DFT results

compound, symmetry, case, functional, formation energy [eV per atom]
(HF)3(OF2), #1, without spin polarization, r²SCAN+rVV10, -1.1
Ga2B4O9, #12, -, r²SCAN, -2.3
BaCu2As2, #164, -, PBEsol, -0.4
MoAsTe, R-3m, no spin, r²SCAN+D4, -0.3
Co2Ni2CuBe2, #139, -, r²SCAN, -0.1
Li2Sn5, #127, -, r²SCAN, -0.2
Cs2AgGeCl5, #12, -, r²SCAN, -1.5
SrCaZr2O6, #11, -, r²SCAN, -3.6
CuNiF6, #148, -, r²SCAN+U, -1.7
Cs2PtCl3F3, #160, -, r²SCAN+rVV10, -2.0
LuTeI, Cmcm, -, r²SCAN+rVV10, -1.5
Cs2Hg3PbBi4, #115, -, r²SCAN, -0.2
SrCa2Au5, #38, -, r²SCAN, -0.8
TiTa2NbB4, #25, -, r²SCAN, -0.9
MgHg2ZnS4, #121, -, r²SCAN, -0.7
AuCrS4, #10, -, r²SCAN, -0.4